First-principles data

When holes in GeSi2S6 [C2/c] is calculated with HSE06 with spin–orbit coupling, the Seebeck coefficient at 600 K (doping 1e+18 per cm³) is 638 μV/K, the Seebeck coefficient at 600 K (doping 1e+19 per cm³) is 440 μV/K, the Seebeck coefficient at 600 K (doping 1e+20 per cm³) is 249 μV/K and the Seebeck coefficient at 600 K (doping 1e+21 per cm³) is 90 μV/K.
We ran HSE06 with spin–orbit coupling on p-type transport in BiInSe2 [R3m] and found that its Seebeck coefficient at 600 K (doping 1e+18 per cm³) is 95 μV/K, its Seebeck coefficient at 600 K (doping 1e+19 per cm³) is 263 μV/K, its Seebeck coefficient at 600 K (doping 1e+20 per cm³) is 181 μV/K and its Seebeck coefficient at 600 K (doping 1e+21 per cm³) is 80 μV/K.
When p-type transport in AlGeTe3 [P-31m] is calculated with r²SCAN with spin–orbit coupling (remark: The undoped crystal's own electrons and holes change the coefficient by 10 μV/K or more up to 10¹⁸ per cm³ at 900 K, and the second set's often at heavier doping and lower temperature too. Those values hang on the gap, and on giving electrons and holes the same relaxation time. r2SCAN usually makes a gap too narrow. HSE06 gives these bands a gap of 1.39 eV), the Seebeck coefficient at 600 K (doping 1e+18 per cm³) is 607 μV/K, the Seebeck coefficient at 600 K (doping 1e+19 per cm³) is 412 μV/K, the Seebeck coefficient at 600 K (doping 1e+20 per cm³) is 244 μV/K and the Seebeck coefficient at 600 K (doping 1e+21 per cm³) is 128 μV/K.
When p-type transport in aeschynite-type CaTa2O6 is calculated with r²SCAN with spin–orbit coupling (remark: The holes are so heavy that they may hop rather than move in bands, which the calculation assumes), the Seebeck coefficient at 600 K (doping 1e+18 per cm³) is 854 μV/K, the Seebeck coefficient at 600 K (doping 1e+19 per cm³) is 656 μV/K, the Seebeck coefficient at 600 K (doping 1e+20 per cm³) is 458 μV/K and the Seebeck coefficient at 600 K (doping 1e+21 per cm³) is 264 μV/K.
When p-type transport in AgPF6 [Fm-3m] is calculated with r²SCAN with spin–orbit coupling (remark: The holes are so heavy that they may hop rather than move in bands, which the calculation assumes), the Seebeck coefficient at 600 K (doping 1e+18 per cm³) is 871 μV/K, the Seebeck coefficient at 600 K (doping 1e+19 per cm³) is 673 μV/K, the Seebeck coefficient at 600 K (doping 1e+20 per cm³) is 474 μV/K and the Seebeck coefficient at 600 K (doping 1e+21 per cm³) is 274 μV/K.
When electron carriers in CaRh2B2 [Fddd] is calculated with r²SCAN with spin–orbit coupling (remark: The undoped crystal's own electrons and holes change the coefficient by 10 μV/K or more up to 10²¹ per cm³ at 300 K, up to 10²¹ at 600 K and up to 10²¹ at 900 K, and the second set's often at heavier doping and lower temperature too. Those values, of which some even have their sign reversed, hang on the overlap, and on giving electrons and holes the same relaxation time. r2SCAN can close a real gap. HSE06 gives these bands no gap), the Seebeck coefficient at 600 K (doping 1e+18 per cm³) is 13 μV/K, the Seebeck coefficient at 600 K (doping 1e+19 per cm³) is 13 μV/K, the Seebeck coefficient at 600 K (doping 1e+20 per cm³) is 12 μV/K and the Seebeck coefficient at 600 K (doping 1e+21 per cm³) is -1 μV/K.
When holes in CrVO4-type InPO4 [Cmcm] is calculated with r²SCAN with spin–orbit coupling, the Seebeck coefficient at 600 K (doping 1e+18 per cm³) is 664 μV/K, the Seebeck coefficient at 600 K (doping 1e+19 per cm³) is 466 μV/K, the Seebeck coefficient at 600 K (doping 1e+20 per cm³) is 274 μV/K and the Seebeck coefficient at 600 K (doping 1e+21 per cm³) is 126 μV/K.
When electron carriers in InBF4 [Pnma] is calculated with r²SCAN with spin–orbit coupling, the Seebeck coefficient at 600 K (doping 1e+18 per cm³) is -619 μV/K, the Seebeck coefficient at 600 K (doping 1e+19 per cm³) is -421 μV/K, the Seebeck coefficient at 600 K (doping 1e+20 per cm³) is -230 μV/K and the Seebeck coefficient at 600 K (doping 1e+21 per cm³) is -86 μV/K.
When electron carriers in Mg2TaN3 [Cmc21] is calculated with r²SCAN with spin–orbit coupling, the Seebeck coefficient at 600 K (doping 1e+18 per cm³) is -646 μV/K, the Seebeck coefficient at 600 K (doping 1e+19 per cm³) is -448 μV/K, the Seebeck coefficient at 600 K (doping 1e+20 per cm³) is -259 μV/K and the Seebeck coefficient at 600 K (doping 1e+21 per cm³) is -111 μV/K.
We ran r²SCAN with spin–orbit coupling on electrons in RaF2 [Fm-3m] and found that its Seebeck coefficient at 600 K (doping 1e+18 per cm³) is -476 μV/K, its Seebeck coefficient at 600 K (doping 1e+19 per cm³) is -281 μV/K and its Seebeck coefficient at 600 K (doping 1e+20 per cm³) is -111 μV/K.
We ran r²SCAN with spin–orbit coupling on p-type transport in AgCu2PS4 [Pmn21] and found that its Seebeck coefficient at 600 K (doping 1e+18 per cm³) is 597 μV/K, its Seebeck coefficient at 600 K (doping 1e+19 per cm³) is 400 μV/K, its Seebeck coefficient at 600 K (doping 1e+20 per cm³) is 221 μV/K and its Seebeck coefficient at 600 K (doping 1e+21 per cm³) is 116 μV/K.
When p-type transport in ErNiBC [P4/nmm] is calculated with r²SCAN with spin–orbit coupling (remark: The undoped crystal's own electrons and holes change the coefficient by 10 μV/K or more up to 10²¹ per cm³ at 300 K, up to 10²¹ at 600 K and up to 10²¹ at 900 K, and the second set's often at heavier doping and lower temperature too. Those values, of which some even have their sign reversed, hang on the overlap, and on giving electrons and holes the same relaxation time. r2SCAN can close a real gap), the Seebeck coefficient at 600 K (doping 1e+18 per cm³) is -4 μV/K, the Seebeck coefficient at 600 K (doping 1e+19 per cm³) is -4 μV/K, the Seebeck coefficient at 600 K (doping 1e+20 per cm³) is -4 μV/K and the Seebeck coefficient at 600 K (doping 1e+21 per cm³) is -6 μV/K.
When electron carriers in AgIn2AsTe2 [I-4m2] is calculated with r²SCAN with spin–orbit coupling (remark: The undoped crystal's own electrons and holes change the coefficient by 10 μV/K or more up to 10¹⁸ per cm³ at 600 K and up to 10¹⁹ at 900 K, and the second set's often at heavier doping and lower temperature too. Those values hang on the gap, and on giving electrons and holes the same relaxation time. r2SCAN usually makes a gap too narrow. HSE06 gives these bands a gap of 0.34 eV), the Seebeck coefficient at 600 K (doping 1e+18 per cm³) is -89 μV/K and the Seebeck coefficient at 600 K (doping 1e+19 per cm³) is -84 μV/K.
When p-type transport in Mg3SeS2 [Immm] is calculated with r²SCAN with spin–orbit coupling, the Seebeck coefficient at 600 K (doping 1e+18 per cm³) is 664 μV/K, the Seebeck coefficient at 600 K (doping 1e+19 per cm³) is 466 μV/K, the Seebeck coefficient at 600 K (doping 1e+20 per cm³) is 270 μV/K and the Seebeck coefficient at 600 K (doping 1e+21 per cm³) is 108 μV/K.
When p-type transport in CaGeO3 perovskite [Pnma] is calculated with HSE06 with spin–orbit coupling, the Seebeck coefficient at 600 K (doping 1e+18 per cm³) is 778 μV/K, the Seebeck coefficient at 600 K (doping 1e+19 per cm³) is 580 μV/K, the Seebeck coefficient at 600 K (doping 1e+20 per cm³) is 384 μV/K and the Seebeck coefficient at 600 K (doping 1e+21 per cm³) is 200 μV/K.
When electron carriers in RbAu3Se2 [P-3m1] is calculated with HSE06 with spin–orbit coupling, the Seebeck coefficient at 600 K (doping 1e+18 per cm³) is -519 μV/K, the Seebeck coefficient at 600 K (doping 1e+19 per cm³) is -322 μV/K, the Seebeck coefficient at 600 K (doping 1e+20 per cm³) is -147 μV/K and the Seebeck coefficient at 600 K (doping 1e+21 per cm³) is -72 μV/K.
When electrons in CaBi4S7 [Cm] is calculated with r²SCAN with spin–orbit coupling (remark: The undoped crystal's own electrons and holes change the coefficient by 10 μV/K or more up to 10¹⁸ per cm³ at 900 K, and the second set's often at heavier doping and lower temperature too. Those values hang on the gap, and on giving electrons and holes the same relaxation time. r2SCAN usually makes a gap too narrow. HSE06 gives these bands a gap of 1.00 eV), the Seebeck coefficient at 600 K (doping 1e+18 per cm³) is -481 μV/K, the Seebeck coefficient at 600 K (doping 1e+19 per cm³) is -286 μV/K and the Seebeck coefficient at 600 K (doping 1e+20 per cm³) is -106 μV/K.
When p-type transport in NaBeSb [P63/mmc] is calculated with HSE06 with spin–orbit coupling, the Seebeck coefficient at 600 K (doping 1e+18 per cm³) is 515 μV/K, the Seebeck coefficient at 600 K (doping 1e+19 per cm³) is 320 μV/K, the Seebeck coefficient at 600 K (doping 1e+20 per cm³) is 148 μV/K and the Seebeck coefficient at 600 K (doping 1e+21 per cm³) is 62 μV/K.
We ran r²SCAN with spin–orbit coupling on holes in IrAsS4 [C2/m] (remark: The undoped crystal's own electrons and holes change the coefficient by 10 μV/K or more up to 10¹⁹ per cm³ at 600 K and up to 10²⁰ at 900 K, and the second set's often at heavier doping and lower temperature too. Those values, of which some even have their sign reversed, hang on the gap, and on giving electrons and holes the same relaxation time. r2SCAN usually makes a gap too narrow. HSE06 gives these bands a gap of 0.91 eV) and found that its Seebeck coefficient at 600 K (doping 1e+18 per cm³) is -88 μV/K, its Seebeck coefficient at 600 K (doping 1e+19 per cm³) is 381 μV/K, its Seebeck coefficient at 600 K (doping 1e+20 per cm³) is 348 μV/K and its Seebeck coefficient at 600 K (doping 1e+21 per cm³) is 162 μV/K.
We ran r²SCAN with spin–orbit coupling on p-type transport in HfZnPN [R-3m] (remark: The undoped crystal's own electrons and holes change the coefficient by 10 μV/K or more up to 10¹⁹ per cm³ at 600 K and up to 10²⁰ at 900 K, and the second set's often at heavier doping and lower temperature too. Those values hang on the gap, and on giving electrons and holes the same relaxation time. r2SCAN usually makes a gap too narrow. HSE06 gives these bands a gap of 0.78 eV) and found that its Seebeck coefficient at 600 K (doping 1e+18 per cm³) is 159 μV/K, its Seebeck coefficient at 600 K (doping 1e+19 per cm³) is 312 μV/K, its Seebeck coefficient at 600 K (doping 1e+20 per cm³) is 174 μV/K and its Seebeck coefficient at 600 K (doping 1e+21 per cm³) is 38 μV/K.
When electrons in Ag3SnP7 [P21/m] is calculated with HSE06 with spin–orbit coupling, the Seebeck coefficient at 600 K (doping 1e+18 per cm³) is -580 μV/K, the Seebeck coefficient at 600 K (doping 1e+19 per cm³) is -384 μV/K, the Seebeck coefficient at 600 K (doping 1e+20 per cm³) is -203 μV/K and the Seebeck coefficient at 600 K (doping 1e+21 per cm³) is -64 μV/K.
We ran HSE06 with spin–orbit coupling on electrons in YAuSn [P63mc] and found that its Seebeck coefficient at 600 K (doping 1e+18 per cm³) is -20 μV/K, its Seebeck coefficient at 600 K (doping 1e+19 per cm³) is -21 μV/K, its Seebeck coefficient at 600 K (doping 1e+20 per cm³) is -26 μV/K and its Seebeck coefficient at 600 K (doping 1e+21 per cm³) is -45 μV/K.
When electrons in Hg4Se3S [Pmn21] is calculated with r²SCAN with spin–orbit coupling (remark: The undoped crystal's own electrons and holes change the coefficient by 10 μV/K or more up to 10¹⁸ per cm³ at 300 K, up to 10¹⁹ at 600 K and up to 10¹⁹ at 900 K, and the second set's often at heavier doping and lower temperature too. Those values hang on the gap, and on giving electrons and holes the same relaxation time. r2SCAN usually makes a gap too narrow. HSE06 gives these bands a gap of 0.01 eV), the Seebeck coefficient at 600 K (doping 1e+18 per cm³) is -73 μV/K and the Seebeck coefficient at 600 K (doping 1e+19 per cm³) is -85 μV/K.
We ran HSE06 with spin–orbit coupling on p-type transport in Nb2O5 [C2] and found that its Seebeck coefficient at 600 K (doping 1e+18 per cm³) is 654 μV/K, its Seebeck coefficient at 600 K (doping 1e+19 per cm³) is 457 μV/K, its Seebeck coefficient at 600 K (doping 1e+20 per cm³) is 264 μV/K and its Seebeck coefficient at 600 K (doping 1e+21 per cm³) is 114 μV/K.
We ran HSE06 with spin–orbit coupling on electron carriers in CaZn2F6 [P-31m] and found that its Seebeck coefficient at 600 K (doping 1e+18 per cm³) is -504 μV/K, its Seebeck coefficient at 600 K (doping 1e+19 per cm³) is -308 μV/K and its Seebeck coefficient at 600 K (doping 1e+20 per cm³) is -131 μV/K.
When electrons in Zn2Sn2Sb3As [C2] is calculated with HSE06 with spin–orbit coupling, the Seebeck coefficient at 600 K (doping 1e+18 per cm³) is -344 μV/K, the Seebeck coefficient at 600 K (doping 1e+19 per cm³) is -209 μV/K and the Seebeck coefficient at 600 K (doping 1e+20 per cm³) is -98 μV/K.
When p-type transport in Cu2CdSiTe2Se2 [Fmm2] is calculated with HSE06 with spin–orbit coupling, the Seebeck coefficient at 600 K (doping 1e+18 per cm³) is 557 μV/K, the Seebeck coefficient at 600 K (doping 1e+19 per cm³) is 364 μV/K, the Seebeck coefficient at 600 K (doping 1e+20 per cm³) is 205 μV/K and the Seebeck coefficient at 600 K (doping 1e+21 per cm³) is 105 μV/K.
When p-type transport in Fe2TiSi [Fm-3m] is calculated with r²SCAN with spin–orbit coupling (remark: The undoped crystal's own electrons and holes change the coefficient by 10 μV/K or more up to 10¹⁸ per cm³ at 600 K and up to 10¹⁹ at 900 K, and the second set's often at heavier doping and lower temperature too. Those values hang on the gap, and on giving electrons and holes the same relaxation time), the Seebeck coefficient at 600 K (doping 1e+18 per cm³) is 590 μV/K, the Seebeck coefficient at 600 K (doping 1e+19 per cm³) is 424 μV/K, the Seebeck coefficient at 600 K (doping 1e+20 per cm³) is 237 μV/K and the Seebeck coefficient at 600 K (doping 1e+21 per cm³) is 113 μV/K.
We ran HSE06 with spin–orbit coupling on p-type transport in MoP4 [C2/c] and found that its Seebeck coefficient at 600 K (doping 1e+18 per cm³) is -27 μV/K, its Seebeck coefficient at 600 K (doping 1e+19 per cm³) is 10 μV/K, its Seebeck coefficient at 600 K (doping 1e+20 per cm³) is 122 μV/K and its Seebeck coefficient at 600 K (doping 1e+21 per cm³) is 45 μV/K.
When electron carriers in ordered Mg0.5Cd0.5Te [P3m1] is calculated with r²SCAN with spin–orbit coupling, the Seebeck coefficient at 600 K (doping 1e+18 per cm³) is -342 μV/K, the Seebeck coefficient at 600 K (doping 1e+19 per cm³) is -161 μV/K and the Seebeck coefficient at 600 K (doping 1e+20 per cm³) is -51 μV/K.
When p-type transport in Li2(BF4)F [I41/amd] is calculated with HSE06 with spin–orbit coupling (remark: The holes are so heavy that they may hop rather than move in bands, which the calculation assumes), the Seebeck coefficient at 600 K (doping 1e+18 per cm³) is 916 μV/K, the Seebeck coefficient at 600 K (doping 1e+19 per cm³) is 718 μV/K, the Seebeck coefficient at 600 K (doping 1e+20 per cm³) is 519 μV/K and the Seebeck coefficient at 600 K (doping 1e+21 per cm³) is 320 μV/K.
We ran r²SCAN with spin–orbit coupling on electrons in CaBe2As2 [P-3m1] (remark: The undoped crystal's own electrons and holes change the coefficient by 10 μV/K or more up to 10¹⁸ per cm³ at 900 K, and the second set's often at heavier doping and lower temperature too. Those values hang on the gap, and on giving electrons and holes the same relaxation time. r2SCAN usually makes a gap too narrow. HSE06 gives these bands a gap of 1.14 eV) and found that its Seebeck coefficient at 600 K (doping 1e+18 per cm³) is -677 μV/K, its Seebeck coefficient at 600 K (doping 1e+19 per cm³) is -480 μV/K, its Seebeck coefficient at 600 K (doping 1e+20 per cm³) is -283 μV/K and its Seebeck coefficient at 600 K (doping 1e+21 per cm³) is -99 μV/K.